r²SCAN gives a (001) film of Sr$_{2}$Sn (~10 Å thick, outermost Sr replaced by Ca) an ionization energy of 2.89 eV. EV93 predicts that the (110) surface of ZnCN2 (I-42d) (6.2 Å film) (remark: doubtful: the cells may differ in a second way, such as a distortion that only some of them made, so their differences needn't come from the stated change) has an ionization energy of 5.72 eV. HSE gives a (11-20)-oriented surface of BaBi$_{2}$O$_{6}$ (#162) (8.4 Å thick film) an ionization energy of 8.06 eV. HSEsol predicts that a (100)-oriented surface of LuVO$_{3}$ perovskite (5.5 Å thick film) (remark: doubtful: this k-mesh is coarse for a metal) has an ionization energy of 4.94 eV. HISS gives a (100)-oriented surface of AgCd$_{2}$AlSe$_{4}$ (#121) (6.0 Å thick film) an ionization energy of 6.69 eV. rVV10 predicts that a sheet of Nb$_{3}$TeI$_{7}$ (#156) (3L) (remark: doubtful) has an ionization energy of 4.33 eV. HSE predicts that the (101) surface of Rb2TeCl2Br4 (I4/m) (6.1 Å film) has an ionization energy of 6.66 eV. GGA-PBEsol predicts that a sheet of ZrSn2Se6 has an ionization energy of 6.05 eV.